Relaxed structures from a DFT study of Sc on Ta's site at the 1/2⟨111⟩ 71° mixed dislocation in Ta (Im-3m)

They can include metastable forms and reference structures, such as a clean host or a free molecule. Learned potentials proposed many of the starting structures, and made any amorphous part.

The defect in the dipole's cell (ScTa413), relaxed in PBEsol with the first 225 atoms held:
414
Lattice="30.8487 0 -0.4737 1.2608 27.9065 0.4453 0 0 8.5265" pbc="T T T"
Ta 30.353 10.195 -0.191
Ta 22.396 5.496 -0.124
Ta 30.56 5.538 -0.113
Ta 26.447 7.771 -0.126
Ta 18.468 7.927 -0.065
Ta 22.48 10.155 -0.084
Ta 14.782 10.532 0.032
Ta 14.874 15.332 0.028
Ta 7.152 10.682 0.148
Ta 10.999 13.112 0.087
Ta 7.092 15.407 0.147
Ta 3.541 8.005 0.234
Ta 10.897 8.396 0.165
Ta 3.28 12.8 0.208
Ta 4.018 3.467 0.433
Ta 8.194 5.916 0.442
Ta 8.321 1.388 0.553
Ta 12.544 3.618 0.685
Ta 25.112 5.465 0.83
Ta 16.938 5.655 0.817
Ta 29.119 7.811 0.797
Ta 25.105 10.104 0.831
Ta 21.11 7.844 0.857
Ta 17.312 10.373 0.935
Ta 13.34 8.198 1.018
Ta 13.573 13.009 0.996
Ta 13.613 17.757 0.997
Ta 9.647 20.142 1.04
Ta 5.534 22.376 1.026
Ta 9.606 24.735 1.019
Ta 5.402 26.893 0.951
Ta 6.077 8.172 1.098
Ta 9.707 10.812 1.052
Ta 5.829 12.969 1.112
Ta 9.69 15.467 1.05
Ta 5.74 17.719 1.105
Ta 13.751 26.983 1.077
Ta 2.086 10.318 1.183
Ta 2.459 5.63 1.303
Ta 2.677 1.157 1.415
Ta 6.875 3.611 1.431
Ta 11.108 1.388 1.567
Ta 15.388 3.482 1.689
Ta 11.217 5.923 1.664
Ta 27.736 10.117 1.745
Ta 27.831 5.48 1.782
Ta 19.676 5.563 1.765
Ta 23.771 7.785 1.788
Ta 19.88 10.25 1.843
Ta 15.867 8.04 1.885
Ta 8.526 8.387 1.937
Ta 16.119 12.861 1.906
Ta 8.203 26.988 1.936
Ta 12.26 10.707 1.957
Ta 8.401 13.1 2.016
Ta 12.291 15.434 1.957
Ta 8.356 17.796 2.011
Ta 12.322 20.127 1.968
Ta 8.263 22.433 1.974
Ta 12.353 24.729 1.994
Ta 4.626 10.489 2.079
Ta 0.728 12.636 2.148
Ta 4.515 15.278 2.082
Ta 0.925 7.888 2.187
Ta 1.184 3.33 2.306
Ta 5.258 5.752 2.266
Ta 5.515 1.293 2.397
Ta 9.711 3.66 2.478
Ta 13.907 1.295 2.568
Ta 22.396 5.496 2.718
Ta 30.56 5.538 2.73
Ta 14.147 5.773 2.69
Ta 26.447 7.771 2.716
Ta 30.353 10.195 2.651
Ta 18.468 7.927 2.778
Ta 22.48 10.155 2.758
Ta 14.782 10.532 2.874
Ta 10.998 13.112 2.929
Ta 14.874 15.332 2.871
Ta 10.988 17.809 2.925
Ta 10.982 22.448 2.926
Ta 6.848 24.683 2.892
Ta 10.978 27.022 2.926
Ta 10.897 8.396 3.007
Ta 7.152 10.682 2.99
Ta 7.092 15.407 2.989
Ta 6.974 20.103 2.959
Ta 3.541 8.005 3.076
Ta 3.28 12.8 3.051
Ta 4.018 3.467 3.275
Ta 8.194 5.916 3.284
Ta 8.321 1.388 3.396
Ta 12.544 3.618 3.527
Ta 29.119 7.81 3.639
Ta 25.112 5.465 3.672
Ta 16.938 5.655 3.659
Ta 21.11 7.844 3.699
Ta 25.105 10.104 3.673
Ta 17.312 10.373 3.777
Ta 13.573 13.009 3.838
Ta 13.613 17.757 3.839
Ta 5.402 26.893 3.793
Ta 6.078 8.172 3.94
Ta 13.341 8.199 3.86
Ta 9.707 10.812 3.894
Ta 9.69 15.466 3.893
Ta 5.74 17.719 3.947
Ta 9.647 20.142 3.882
Ta 5.534 22.376 3.869
Ta 9.606 24.735 3.861
Ta 13.751 26.983 3.919
Ta 2.086 10.318 4.026
Ta 5.829 12.969 3.954
Ta 2.459 5.63 4.145
Ta 2.677 1.157 4.257
Ta 6.875 3.611 4.273
Ta 11.108 1.388 4.409
Ta 15.388 3.482 4.531
Ta 11.216 5.923 4.506
Ta 27.831 5.48 4.624
Ta 19.676 5.563 4.607
Ta 23.771 7.785 4.63
Ta 27.736 10.117 4.587
Ta 15.867 8.04 4.727
Ta 19.88 10.25 4.685
Ta 16.119 12.861 4.748
Ta 8.527 8.387 4.779
Ta 12.26 10.707 4.799
Ta 12.291 15.434 4.799
Ta 12.322 20.127 4.81
Ta 8.263 22.433 4.816
Ta 12.353 24.729 4.836
Ta 8.203 26.988 4.778
Ta 4.626 10.489 4.921
Ta 8.401 13.1 4.858
Ta 4.515 15.278 4.924
Ta 8.356 17.796 4.853
Ta 0.925 7.888 5.029
Ta 0.728 12.636 4.99
Ta 1.184 3.33 5.148
Ta 5.258 5.752 5.108
Ta 5.515 1.293 5.239
Ta 9.711 3.66 5.32
Ta 13.907 1.295 5.41
Ta 14.147 5.773 5.532
Ta 30.353 10.195 5.493
Ta 22.396 5.496 5.561
Ta 30.56 5.538 5.572
Ta 26.447 7.771 5.558
Ta 18.468 7.927 5.62
Ta 22.48 10.155 5.601
Ta 14.782 10.532 5.716
Ta 14.874 15.332 5.713
Ta 6.848 24.683 5.734
Ta 10.897 8.396 5.849
Ta 7.152 10.682 5.833
Ta 10.999 13.113 5.771
Ta 7.092 15.407 5.831
Ta 10.988 17.809 5.767
Ta 6.974 20.103 5.801
Ta 10.982 22.448 5.768
Ta 10.978 27.022 5.768
Ta 3.541 8.005 5.918
Ta 3.28 12.8 5.893
Ta 4.018 3.467 6.117
Ta 8.194 5.916 6.127
Ta 8.321 1.388 6.238
Ta 12.544 3.618 6.369
Ta 25.112 5.465 6.514
Ta 16.938 5.655 6.501
Ta 21.11 7.843 6.541
Ta 29.119 7.811 6.482
Ta 25.105 10.104 6.515
Ta 17.312 10.373 6.619
Ta 5.402 26.893 6.635
Ta 13.341 8.198 6.702
Ta 9.707 10.812 6.736
Ta 13.573 13.009 6.68
Ta 9.69 15.467 6.735
Ta 13.613 17.757 6.681
Ta 9.647 20.142 6.724
Ta 5.534 22.376 6.711
Ta 9.606 24.735 6.703
Ta 6.077 8.172 6.782
Ta 5.829 12.969 6.796
Ta 5.74 17.719 6.789
Ta 13.751 26.983 6.761
Ta 2.086 10.318 6.868
Ta 2.459 5.63 6.987
Ta 2.677 1.157 7.099
Ta 6.875 3.611 7.115
Ta 11.108 1.388 7.251
Ta 11.217 5.923 7.347
Ta 15.388 3.482 7.373
Ta 19.676 5.563 7.45
Ta 27.736 10.117 7.43
Ta 27.831 5.48 7.467
Ta 23.771 7.785 7.473
Ta 19.88 10.25 7.527
Ta 15.867 8.04 7.57
Ta 8.527 8.387 7.621
Ta 12.26 10.707 7.641
Ta 16.119 12.861 7.591
Ta 12.291 15.434 7.642
Ta 8.203 26.988 7.62
Ta 8.401 13.1 7.7
Ta 8.356 17.796 7.695
Ta 12.322 20.127 7.653
Ta 8.263 22.433 7.659
Ta 12.353 24.729 7.678
Ta 4.626 10.49 7.763
Ta 0.728 12.636 7.832
Ta 4.515 15.278 7.767
Ta 0.925 7.888 7.871
Ta 1.184 3.33 7.99
Ta 5.258 5.752 7.95
Ta 5.515 1.293 8.081
Ta 9.712 3.66 8.162
Ta 13.907 1.295 8.252
Ta 14.147 5.772 8.374
Ta 10.988 17.809 8.61
Ta 6.974 20.103 8.643
Ta 10.982 22.448 8.611
Ta 6.848 24.683 8.577
Ta 10.978 27.022 8.611
Ta 22.345 0.933 -0.16
Ta 18.209 3.347 -0.178
Ta 30.262 14.951 -0.199
Ta 26.487 3.182 -0.104
Ta 26.405 12.445 -0.138
Ta 22.514 14.887 -0.083
Ta 30.695 1.027 -0.035
Ta 18.657 12.709 -0.026
Ta 19.154 22.255 0.098
Ta 19.364 26.749 0.207
Ta 23.533 24.344 0.255
Ta 27.778 26.534 0.367
Ta 28.042 22.021 0.505
Ta 16.731 1.161 0.712
Ta 25.116 0.897 0.835
Ta 20.987 3.244 0.793
Ta 29.002 12.509 0.767
Ta 25.095 14.788 0.827
Ta 28.934 17.245 0.765
Ta 25.153 19.456 0.776
Ta 29.245 3.233 0.865
Ta 21.216 12.574 0.886
Ta 17.427 15.196 0.941
Ta 21.293 17.363 0.882
Ta 17.617 19.986 0.977
Ta 13.696 22.418 1.038
Ta 1.249 24.458 0.956
Ta 1.698 19.907 1.145
Ta 21.948 22.13 1.072
Ta 17.883 24.565 1.097
Ta 1.961 15.116 1.178
Ta 22.184 26.622 1.202
Ta 26.395 24.25 1.3
Ta 30.591 26.631 1.362
Ta 30.872 22.166 1.498
Ta 19.551 1.027 1.695
Ta 27.693 14.815 1.739
Ta 31.457 17.43 1.673
Ta 27.89 0.927 1.823
Ta 23.739 3.183 1.766
Ta 23.802 12.472 1.799
Ta 19.966 15.044 1.85
Ta 23.816 17.175 1.797
Ta 27.53 19.552 1.806
Ta 16.208 17.662 1.913
Ta 20.216 19.865 1.868
Ta 4.067 24.586 1.926
Ta 4.317 20.022 2.039
Ta 16.416 22.351 1.991
Ta 20.708 24.428 2.072
Ta 16.544 26.885 2.067
Ta 24.935 21.966 2.203
Ta 24.988 26.523 2.196
Ta 29.243 24.312 2.332
Ta 30.261 14.952 2.642
Ta 29.993 19.752 2.641
Ta 22.344 0.926 2.685
Ta 26.487 3.18 2.739
Ta 18.21 3.347 2.664
Ta 26.405 12.445 2.704
Ta 26.383 17.093 2.698
Ta 22.737 19.704 2.733
Ta 30.693 1.025 2.806
Ta 18.658 12.71 2.816
Ta 22.515 14.889 2.759
Ta 18.772 17.536 2.821
Ta 2.575 26.761 2.818
Ta 14.981 20.07 2.898
Ta 2.796 22.282 2.927
Ta 19.152 22.255 2.939
Ta 3.153 17.595 3.043
Ta 15.106 24.669 2.966
Ta 19.364 26.748 3.05
Ta 23.552 24.288 3.083
Ta 27.778 26.529 3.206
Ta 27.952 22.012 3.337
Ta 16.732 1.161 3.554
Ta 20.987 3.244 3.636
Ta 29.003 12.509 3.609
Ta 28.933 17.245 3.608
Ta 25.168 19.457 3.604
Ta 25.113 0.89 3.675
Ta 29.246 3.233 3.707
Ta 21.217 12.574 3.729
Ta 25.096 14.789 3.669
Ta 21.297 17.365 3.723
Ta 17.428 15.196 3.783
Ta 17.618 19.986 3.819
Ta 1.245 24.453 3.799
Ta 21.937 22.133 3.912
Ta 13.696 22.417 3.88
Ta 17.887 24.564 3.939
Ta 1.961 15.116 4.02
Ta 1.696 19.909 3.986
Ta 22.186 26.616 4.038
Ta 26.39 24.244 4.141
Ta 30.589 26.626 4.203
Ta 30.861 22.166 4.339
Ta 19.552 1.024 4.538
Ta 31.456 17.431 4.513
Ta 23.739 3.184 4.606
Ta 23.803 12.473 4.641
Ta 27.694 14.816 4.582
Ta 23.823 17.174 4.64
Ta 27.891 0.929 4.666
Ta 19.967 15.043 4.692
Ta 27.541 19.546 4.665
Ta 20.211 19.864 4.71
Ta 16.208 17.662 4.755
Ta 16.415 22.351 4.833
Ta 4.067 24.585 4.769
Ta 4.317 20.022 4.882
Ta 24.852 21.96 4.877
Ta 20.709 24.426 4.919
Ta 16.544 26.885 4.908
Ta 24.986 26.521 5.04
Ta 29.244 24.315 5.176
Ta 22.342 0.931 5.526
Ta 18.21 3.347 5.506
Ta 26.406 12.445 5.546
Ta 30.262 14.951 5.486
Ta 26.383 17.096 5.544
Ta 30.003 19.75 5.485
Ta 30.695 1.027 5.647
Ta 26.487 3.18 5.58
Ta 22.514 14.887 5.601
Ta 22.726 19.691 5.566
Ta 18.658 12.71 5.658
Ta 18.77 17.533 5.662
Ta 14.98 20.07 5.741
Ta 2.576 26.761 5.658
Ta 2.795 22.281 5.769
Ta 19.148 22.254 5.781
Ta 15.106 24.669 5.808
Ta 3.153 17.595 5.885
Ta 23.567 24.292 5.918
Ta 19.363 26.75 5.892
Ta 27.788 26.546 6.041
Ta 27.992 22.018 6.176
Ta 16.732 1.161 6.396
Ta 28.933 17.246 6.45
Ta 25.147 19.467 6.437
Ta 25.114 0.899 6.52
Ta 20.988 3.245 6.478
Ta 29.246 3.233 6.548
Ta 29.003 12.508 6.451
Ta 25.096 14.788 6.511
Ta 21.216 12.574 6.571
Ta 17.427 15.196 6.625
Ta 21.293 17.361 6.566
Ta 1.251 24.456 6.641
Ta 17.615 19.984 6.66
Ta 21.915 22.135 6.749
Ta 13.696 22.417 6.722
Ta 1.702 19.907 6.829
Ta 17.884 24.567 6.782
Ta 1.961 15.116 6.862
Ta 22.189 26.615 6.881
Ta 26.442 24.322 6.971
Ta 30.595 26.632 7.047
Ta 30.869 22.168 7.181
Ta 19.551 1.029 7.377
Ta 23.74 3.186 7.449
Ta 27.694 14.816 7.424
Ta 31.457 17.431 7.357
Ta 27.894 0.933 7.511
Ta 23.802 12.472 7.483
Ta 19.964 15.041 7.534
Ta 23.819 17.171 7.481
Ta 27.529 19.544 7.499
Ta 16.207 17.662 7.597
Ta 20.208 19.864 7.555
Ta 4.069 24.586 7.611
Ta 4.319 20.022 7.724
Ta 16.416 22.352 7.676
Sc 24.976 21.995 7.814
Ta 20.707 24.428 7.759
Ta 16.544 26.885 7.751
Ta 24.987 26.529 7.883
Ta 29.255 24.323 8.016
Ta 29.998 19.754 8.324
Ta 26.38 17.096 8.384
Ta 22.718 19.674 8.405
Ta 18.769 17.534 8.505
Ta 2.577 26.763 8.501
Ta 14.98 20.071 8.583
Ta 2.798 22.283 8.61
Ta 15.105 24.669 8.65
Ta 3.153 17.595 8.728

The defect in the dipole's cell (ScTa413), relaxed in PBEsol with the first 225 atoms held:
414
Lattice="30.8487 0 -0.4737 1.2608 27.9065 0.4453 0 0 8.5265" pbc="T T T"
Ta 30.353 10.195 -0.191
Ta 22.396 5.496 -0.124
Ta 30.56 5.538 -0.113
Ta 26.447 7.771 -0.126
Ta 18.468 7.927 -0.065
Ta 22.48 10.155 -0.084
Ta 30.692 1.021 -0.037
Ta 14.782 10.532 0.032
Ta 7.152 10.682 0.148
Ta 10.999 13.112 0.087
Ta 7.092 15.407 0.147
Ta 3.541 8.005 0.234
Ta 10.897 8.396 0.165
Ta 3.28 12.8 0.208
Ta 4.018 3.467 0.433
Ta 8.194 5.916 0.442
Ta 8.321 1.388 0.553
Ta 12.544 3.618 0.685
Ta 25.112 5.465 0.83
Ta 16.938 5.655 0.817
Ta 29.119 7.811 0.797
Ta 25.105 10.104 0.831
Ta 29 12.507 0.767
Ta 29.246 3.231 0.864
Ta 21.11 7.844 0.857
Ta 17.312 10.373 0.935
Ta 13.34 8.198 1.018
Ta 13.573 13.009 0.996
Ta 9.647 20.142 1.04
Ta 5.534 22.376 1.026
Ta 9.606 24.735 1.019
Ta 5.402 26.893 0.951
Ta 6.077 8.172 1.098
Ta 9.707 10.812 1.052
Ta 5.829 12.969 1.112
Ta 9.69 15.467 1.05
Ta 5.74 17.719 1.105
Ta 2.086 10.318 1.183
Ta 1.963 15.114 1.179
Ta 2.459 5.63 1.303
Ta 2.677 1.157 1.415
Ta 6.875 3.611 1.431
Ta 11.108 1.388 1.567
Ta 11.217 5.923 1.664
Ta 27.736 10.117 1.745
Ta 27.831 5.48 1.782
Ta 19.676 5.563 1.765
Ta 23.771 7.785 1.788
Ta 19.88 10.25 1.843
Ta 15.867 8.04 1.885
Ta 8.526 8.387 1.937
Ta 4.061 24.584 1.924
Ta 8.203 26.988 1.936
Ta 12.26 10.707 1.957
Ta 8.401 13.1 2.016
Ta 12.291 15.434 1.957
Ta 8.356 17.796 2.011
Ta 4.319 20.026 2.043
Ta 8.263 22.433 1.974
Ta 4.626 10.489 2.079
Ta 0.728 12.636 2.148
Ta 4.515 15.278 2.082
Ta 0.925 7.888 2.187
Ta 1.184 3.33 2.306
Ta 5.258 5.752 2.266
Ta 5.515 1.293 2.397
Ta 9.711 3.66 2.478
Ta 22.396 5.496 2.718
Ta 30.56 5.538 2.73
Ta 14.147 5.773 2.69
Ta 26.447 7.771 2.716
Ta 30.353 10.195 2.651
Ta 30.692 1.021 2.806
Ta 18.468 7.927 2.778
Ta 22.48 10.155 2.758
Ta 2.568 26.757 2.815
Ta 14.782 10.532 2.874
Ta 10.998 13.112 2.929
Ta 10.988 17.809 2.925
Ta 2.786 22.284 2.927
Ta 6.848 24.683 2.892
Ta 10.978 27.022 2.926
Ta 10.897 8.396 3.007
Ta 7.152 10.682 2.99
Ta 7.092 15.407 2.989
Ta 3.157 17.596 3.046
Ta 6.974 20.103 2.959
Ta 3.541 8.005 3.076
Ta 3.28 12.8 3.051
Ta 4.018 3.467 3.275
Ta 8.194 5.916 3.284
Ta 8.321 1.388 3.396
Ta 12.544 3.618 3.527
Ta 29.119 7.81 3.639
Ta 29 12.507 3.609
Ta 29.246 3.231 3.706
Ta 25.112 5.465 3.672
Ta 16.938 5.655 3.659
Ta 21.11 7.844 3.699
Ta 25.105 10.104 3.673
Ta 17.312 10.373 3.777
Ta 13.573 13.009 3.838
Ta 5.402 26.893 3.793
Ta 6.078 8.172 3.94
Ta 13.341 8.199 3.86
Ta 9.707 10.812 3.894
Ta 9.69 15.466 3.893
Ta 5.74 17.719 3.947
Ta 9.647 20.142 3.882
Ta 5.534 22.376 3.869
Ta 9.606 24.735 3.861
Ta 2.086 10.318 4.026
Ta 5.829 12.969 3.954
Ta 1.963 15.114 4.021
Ta 2.459 5.63 4.145
Ta 2.677 1.157 4.257
Ta 6.875 3.611 4.273
Ta 11.108 1.388 4.409
Ta 11.216 5.923 4.506
Ta 27.831 5.48 4.624
Ta 19.676 5.563 4.607
Ta 23.771 7.785 4.63
Ta 27.736 10.117 4.587
Ta 15.867 8.04 4.727
Ta 19.88 10.25 4.685
Ta 8.527 8.387 4.779
Ta 12.26 10.707 4.799
Ta 12.291 15.434 4.799
Ta 8.263 22.433 4.816
Ta 4.061 24.584 4.767
Ta 8.203 26.988 4.778
Ta 4.626 10.489 4.921
Ta 8.401 13.1 4.858
Ta 4.515 15.278 4.924
Ta 8.356 17.796 4.853
Ta 4.319 20.026 4.885
Ta 0.925 7.888 5.029
Ta 0.728 12.636 4.99
Ta 1.184 3.33 5.148
Ta 5.258 5.752 5.108
Ta 5.515 1.293 5.239
Ta 9.711 3.66 5.32
Ta 14.147 5.773 5.532
Ta 30.353 10.195 5.493
Ta 30.692 1.021 5.648
Ta 22.396 5.496 5.561
Ta 30.56 5.538 5.572
Ta 26.447 7.771 5.558
Ta 18.468 7.927 5.62
Ta 22.48 10.155 5.601
Ta 14.782 10.532 5.716
Ta 6.848 24.683 5.734
Ta 2.568 26.757 5.657
Ta 10.897 8.396 5.849
Ta 7.152 10.682 5.833
Ta 10.999 13.113 5.771
Ta 7.092 15.407 5.831
Ta 10.988 17.809 5.767
Ta 6.974 20.103 5.801
Ta 2.786 22.284 5.769
Ta 10.978 27.022 5.768
Ta 3.541 8.005 5.918
Ta 3.28 12.8 5.893
Ta 3.157 17.596 5.889
Ta 4.018 3.467 6.117
Ta 8.194 5.916 6.127
Ta 8.321 1.388 6.238
Ta 12.544 3.618 6.369
Ta 29.246 3.231 6.548
Ta 25.112 5.465 6.514
Ta 16.938 5.655 6.501
Ta 21.11 7.843 6.541
Ta 29.119 7.811 6.482
Ta 25.105 10.104 6.515
Ta 29 12.507 6.451
Ta 17.312 10.373 6.619
Ta 5.402 26.893 6.635
Ta 13.341 8.198 6.702
Ta 9.707 10.812 6.736
Ta 13.573 13.009 6.68
Ta 9.69 15.467 6.735
Ta 9.647 20.142 6.724
Ta 5.534 22.376 6.711
Ta 9.606 24.735 6.703
Ta 6.077 8.172 6.782
Ta 5.829 12.969 6.796
Ta 5.74 17.719 6.789
Ta 2.086 10.318 6.868
Ta 1.963 15.114 6.864
Ta 2.459 5.63 6.987
Ta 2.677 1.157 7.099
Ta 6.875 3.611 7.115
Ta 11.108 1.388 7.251
Ta 11.217 5.923 7.347
Ta 19.676 5.563 7.45
Ta 27.736 10.117 7.43
Ta 27.831 5.48 7.467
Ta 23.771 7.785 7.473
Ta 19.88 10.25 7.527
Ta 15.867 8.04 7.57
Ta 8.527 8.387 7.621
Ta 12.26 10.707 7.641
Ta 12.291 15.434 7.642
Ta 4.061 24.584 7.609
Ta 8.203 26.988 7.62
Ta 8.401 13.1 7.7
Ta 8.356 17.796 7.695
Ta 4.319 20.026 7.727
Ta 8.263 22.433 7.659
Ta 4.626 10.49 7.763
Ta 0.728 12.636 7.832
Ta 4.515 15.278 7.767
Ta 0.925 7.888 7.871
Ta 1.184 3.33 7.99
Ta 5.258 5.752 7.95
Ta 5.515 1.293 8.081
Ta 9.712 3.66 8.162
Ta 14.147 5.772 8.374
Ta 2.568 26.757 8.5
Ta 10.988 17.809 8.61
Ta 6.974 20.103 8.643
Ta 2.786 22.284 8.612
Ta 6.848 24.683 8.577
Ta 10.978 27.022 8.611
Ta 3.157 17.596 8.731
Ta 22.34 0.935 -0.153
Ta 18.21 3.347 -0.177
Ta 30.262 14.948 -0.198
Ta 26.488 3.182 -0.104
Ta 26.405 12.448 -0.138
Ta 22.516 14.884 -0.087
Ta 18.656 12.705 -0.027
Ta 14.867 15.33 0.028
Ta 19.144 22.258 0.099
Ta 23.63 24.356 0.231
Ta 19.372 26.742 0.213
Ta 27.792 26.541 0.367
Ta 27.95 22.009 0.49
Ta 16.734 1.159 0.711
Ta 25.119 0.901 0.837
Ta 20.987 3.246 0.794
Ta 25.099 14.8 0.825
Ta 28.93 17.243 0.764
Ta 25.116 19.54 0.764
Ta 21.217 12.571 0.884
Ta 17.421 15.191 0.937
Ta 21.286 17.332 0.875
Ta 13.606 17.759 0.997
Ta 17.612 19.98 0.971
Ta 13.7 22.421 1.04
Ta 1.239 24.449 0.959
Ta 1.698 19.907 1.15
Sc 22.092 22.121 1.092
Ta 17.894 24.56 1.1
Ta 13.754 26.983 1.079
Ta 22.194 26.609 1.201
Ta 26.433 24.278 1.294
Ta 30.591 26.629 1.363
Ta 30.851 22.162 1.493
Ta 19.556 1.029 1.694
Ta 15.388 3.481 1.691
Ta 27.693 14.82 1.74
Ta 31.459 17.43 1.676
Ta 27.895 0.932 1.824
Ta 23.74 3.187 1.765
Ta 23.804 12.474 1.796
Ta 19.963 15.032 1.845
Ta 23.818 17.183 1.791
Ta 27.517 19.546 1.809
Ta 16.115 12.858 1.907
Ta 16.2 17.661 1.909
Ta 20.192 19.823 1.856
Ta 12.319 20.13 1.968
Ta 16.424 22.348 1.99
Ta 12.354 24.731 1.994
Ta 20.697 24.463 2.107
Ta 16.548 26.882 2.069
Ta 25.107 22.011 2.17
Ta 24.993 26.532 2.2
Ta 29.249 24.319 2.334
Ta 13.908 1.294 2.569
Ta 30.261 14.95 2.643
Ta 29.991 19.75 2.645
Ta 22.343 0.935 2.687
Ta 26.488 3.182 2.738
Ta 18.21 3.345 2.665
Ta 26.404 12.45 2.704
Ta 26.38 17.111 2.699
Ta 22.716 19.658 2.728
Ta 18.656 12.705 2.815
Ta 22.517 14.884 2.755
Ta 18.758 17.517 2.817
Ta 14.868 15.331 2.871
Ta 14.978 20.072 2.897
Ta 19.166 22.246 2.947
Ta 10.982 22.45 2.926
Ta 15.111 24.667 2.968
Ta 23.568 24.293 3.09
Ta 19.365 26.754 3.057
Ta 27.786 26.54 3.211
Ta 27.961 22.014 3.334
Ta 16.733 1.157 3.556
Ta 20.986 3.244 3.636
Ta 28.932 17.244 3.606
Ta 25.154 19.503 3.608
Ta 25.115 0.897 3.676
Ta 21.217 12.572 3.727
Ta 25.099 14.8 3.666
Ta 21.29 17.352 3.714
Ta 17.422 15.192 3.781
Ta 13.608 17.759 3.84
Ta 17.616 19.981 3.811
Ta 1.236 24.45 3.801
Ta 13.698 22.42 3.88
Ta 17.896 24.561 3.939
Ta 13.754 26.982 3.921
Ta 1.694 19.907 3.99
Ta 21.967 22.126 3.983
Ta 22.194 26.611 4.037
Ta 26.405 24.262 4.135
Ta 30.587 26.627 4.207
Ta 30.847 22.162 4.335
Ta 19.553 1.023 4.54
Ta 15.388 3.481 4.532
Ta 31.46 17.428 4.517
Ta 23.739 3.186 4.607
Ta 23.805 12.475 4.638
Ta 27.692 14.819 4.582
Ta 23.825 17.178 4.632
Ta 27.892 0.931 4.665
Ta 16.115 12.858 4.749
Ta 19.965 15.036 4.688
Ta 27.539 19.54 4.656
Ta 20.205 19.854 4.699
Ta 16.203 17.662 4.753
Ta 12.319 20.13 4.809
Ta 16.419 22.349 4.833
Ta 12.354 24.73 4.836
Ta 20.715 24.425 4.93
Ta 16.548 26.88 4.912
Ta 24.908 21.994 4.977
Ta 24.993 26.53 5.037
Ta 29.235 24.309 5.178
Ta 13.909 1.293 5.412
Ta 22.34 0.93 5.526
Ta 18.21 3.347 5.507
Ta 26.405 12.448 5.546
Ta 30.262 14.948 5.485
Ta 26.382 17.112 5.545
Ta 22.723 19.659 5.549
Ta 29.999 19.748 5.49
Ta 26.488 3.182 5.58
Ta 22.517 14.883 5.597
Ta 18.656 12.707 5.657
Ta 14.867 15.33 5.713
Ta 18.76 17.521 5.656
Ta 14.979 20.073 5.739
Ta 19.165 22.247 5.787
Ta 10.981 22.45 5.769
Ta 15.114 24.667 5.81
Ta 23.566 24.293 5.933
Ta 19.365 26.749 5.896
Ta 27.784 26.533 6.047
Ta 27.92 22.002 6.178
Ta 16.735 1.157 6.398
Ta 28.934 17.239 6.448
Ta 25.166 19.521 6.446
Ta 25.117 0.898 6.518
Ta 20.986 3.244 6.478
Ta 25.099 14.8 6.51
Ta 21.218 12.571 6.568
Ta 17.421 15.191 6.622
Ta 21.296 17.345 6.56
Ta 1.235 24.448 6.644
Ta 13.607 17.759 6.681
Ta 17.61 19.979 6.654
Ta 21.977 22.107 6.712
Ta 13.7 22.42 6.723
Ta 1.697 19.907 6.833
Ta 17.899 24.555 6.787
Ta 13.754 26.982 6.762
Ta 22.189 26.613 6.884
Ta 26.407 24.268 6.977
Ta 30.587 26.626 7.046
Ta 30.846 22.161 7.179
Ta 19.551 1.026 7.382
Ta 23.739 3.185 7.449
Ta 15.389 3.48 7.375
Ta 27.693 14.82 7.425
Ta 31.46 17.428 7.36
Ta 27.895 0.932 7.507
Ta 23.805 12.474 7.481
Ta 19.963 15.03 7.528
Ta 23.832 17.172 7.472
Ta 27.538 19.532 7.508
Ta 20.193 19.847 7.533
Ta 16.115 12.858 7.591
Ta 16.2 17.659 7.594
Ta 12.319 20.13 7.653
Ta 16.417 22.348 7.672
Ta 12.354 24.73 7.679
Ta 24.945 22.006 7.813
Ta 20.735 24.421 7.764
Ta 16.549 26.882 7.754
Ta 25.004 26.547 7.875
Ta 29.244 24.31 8.018
Ta 13.909 1.293 8.253
Ta 30.001 19.746 8.333
Ta 26.38 17.114 8.388
Ta 22.683 19.609 8.365
Ta 18.759 17.519 8.5
Ta 14.978 20.071 8.582
Ta 10.981 22.45 8.611
Ta 15.112 24.668 8.653
